Calculated properties

[PBE+D3(BJ)] VSnSe4 [P2/m], neutral Cu interstitial, 24-atom cell, from the pure elements: formation energy = -0.3 eV
[DFT (LDA)] VAu4 [I4/m], (110) surface, 13.6 Å film: computed band gap = 0.0 eV
[DFT (PBE)] ordered Mg0.5Zn0.5O [Cmmm], In substituting for Zn (In_{Zn}), biaxial ε∥ = +1.6% on (001) ≡ {001}_tet, doping level 1/8: lattice constant a = 7.994 Å, lattice constant b = 8.017 Å, lattice constant c = 3.308 Å, mean distance from the doped site to its 4 nearest neighbours = 2.123 Å, change in volume per atom = 1.673 %
[DFT (PBEsol)] ordered Ga0.8Al0.2P [I-4m2]: computed band gap = 1.4 eV
[DFT (PBE)] GeSiO4 [Cmmm], N substituting for O (next to 2 Ge and 1 Si), 1 in 16: lattice constant a = 6.146 Å, lattice constant b = 6.229 Å, lattice constant c = 2.806 Å, mean distance from the doped site to its 3 nearest neighbours = 1.874 Å, change in volume per atom = 0.962 %
[r²SCAN+rVV10] ordered In0.6Al0.4As [R3m], (11-20) slab, t_film = 6.3 Å: computed band gap = 0.7 eV
[DFT (PBEsol)] ordered GaP0.4As0.6 [R3m], (11-20) slab, t_film = 7.9 Å: electron affinity = 4.1 eV
[DFT (PBEsol)] CuInTe2 [I-42d], (110) surface, 8.7 Å film: surface energy = 0.4 J/m2
[DFT (LDA)] PbCd4Se5 [Imm2]: computed widest gap near the Fermi level = 1.210 eV, computed gap between filled and empty levels = 1.210 eV
[DFT (PBEsol)] NiCuSe2S2 [P2/m], (110) surface, 8.7 Å film: mean distance to the nearest neighbour = 2.263 Å, distance between the film's outermost nuclei = 7.139 Å, shortest distance between two atoms = 2.106 Å
[DFT (r2SCAN)] GaB5Sb5As [Cm]: formation energy = 0.3 eV/atom
[r²SCAN+rVV10] BiSb3Se4Te2 [Pm]: computed band gap = 0.4 eV
[DFT (PBEsol)] ZnSiO3 [C2/m], neutral H interstitial, 30-atom cell, from the pure elements (remark: doubtful: it includes the strain energy of another functional's geometry): formation energy = 1.7 eV
[DFT (PBEsol)] TiVO4 [Cmmm], neutral B interstitial, 24-atom cell, from the pure elements (remark: doubtful: it includes the strain energy of another functional's geometry): formation energy = -1.5 eV
[DFT (PBEsol)] ordered Al1.5In4.5S7 [Pm]: formation energy = -0.6 eV/atom
[DFT (r2SCAN)] HfSSe [P3m1], sheet, 1 layer: computed band gap = 1.1 eV
[BLYP] NiAs-type CrSe [P63/mmc], (10-10) surface, 9.8 Å film (remark: not the ground state; doubtful: it includes the strain energy of another functional's geometry): surface energy = 0.3 J/m2
[DFT (LDA)] epsilon-Cu3Sn [Pmmn]: density of states within about 0.2 eV of the Fermi level = 0.257 states/eV per atom
[DFT (LDA)] ordered Nb3Al0.5Ga0.5 [Pm-3], Pb substituting for Ga (Pb_{Ga}), 1/4 substitution: density of states within about 0.4 eV of the Fermi level = 1.246 states/eV per atom
[HSE06+D3(BJ)] Sn4Si3GeO16 [Imm2], neutral Sn vacancy (V_{Sn}) (site 3 of 4), 24-atom supercell: computed widest gap near the Fermi level = 1.405 eV, computed gap between filled and empty levels = 0.315 eV, net spin moment of the cell = 4 μB, largest spin moment on one atom = 0.664 μB
[PET-MAD-S 1.6 (machine-learned potential)] Ga4Al2N5P [P3m1]: elastic constant C44 = 78.58 GPa, Poisson's ratio (Hill average) = 0.277, Vickers hardness (empirical estimate) = 13.09 GPa
[MACE-MPA-0 (machine-learned potential)] GeSiN2O [Cm]: volume = 13 Å³/atom
[rev-vdW-DF2] Na2Pt [P63/mmc], (10-10) surface, 16.9 Å film (remark: doubtful: it includes the strain energy of another functional's geometry): surface energy = 0.6 J/m2
[DFT (PBEsol)] SnGe5C6 [P31m]: static dielectric constant = 11
[DFT (PBEsol)] InGa2Sb3 [I-4m2]: formation energy = -0.1 eV/atom
[LDA (VWN)] ordered Sn0.5Ge0.5Se [P4/mmm] (remark: doubtful: it includes the strain energy of another functional's geometry): energy of mixing from SnSe and GeSe in the Fm-3m structure = 33.61 meV/atom
[vdW-DF-cx] ditantalum pentoxide [Cmmm], P substituting for O (P_{O}) (site 1 of 3), doped with 20% phosphorus: net spin moment of the cell = 0.915 μB, largest spin moment on one atom = 0.312 μB
[DFT (r2SCAN)] ZrTiSe2Te2 [Pm], ultrathin sheet, 1-layer (remark: doubtful): density of states within about 0.2 eV of the Fermi level = 0.255 states/eV per atom
[r²SCAN+rVV10] MgPbO2 [P4mm], ultrathin sheet, 4-layer slab (remark: doubtful): electron affinity = 2.8 eV
[DFT (PBE)] WMo2Ni2 [C2/m], (100) slab, t_film = 15.9 Å: work function = 4.2 eV
[DFT (PBEsol)] Pd3PtAl3Ge [R3]: density of states within about 0.4 eV of the Fermi level = 0.224 states/eV per atom, energy of mixing from Pd4Al3Ge and Pt4Al3Ge in the R3 structure = -16.03 meV/atom
[MACE-MPA-0+D3(BJ) (machine-learned potential)] Ti2Sn2S7Se [P3m1], neutral Sn-on-Ti antisite (next to 6 S), 36-atom cell, from the pure elements: formation energy = 2.6 eV